| compound | space group | functional | remark | ΔH_f [eV atom⁻¹] |
|---|---|---|---|---|
| InGaAlP3 | P3m1, no. 156 | PET-OMat-S (machine-learned potential) | - | -0.4 |
| FeCoO3 | R-3 | r²SCAN | doubtful: it includes the strain energy of another functional's geometry | -1.4 |
| platinum diselenide | Pa-3, no. 205 | LDA | - | -0.3 |
| aluminum tantalate | Cmc2_1, no. 36 | PBE | doubtful: it includes the strain energy of another functional's geometry | -2.7 |
| NbMo3Se4Te4 | P3m1 | RPBE | doubtful: it includes the strain energy of another functional's geometry | -0.4 |
| PbGe7 | I-42m, no. 121 | r²SCAN | doubtful: it includes the strain energy of another functional's geometry | 0.1 |
| MnTl2V2O8 | P4bm, no. 100 | PBE+U | - | -1.9 |
| RuGe | P6_3/mmc, no. 194 | PBEsol | - | 0.3 |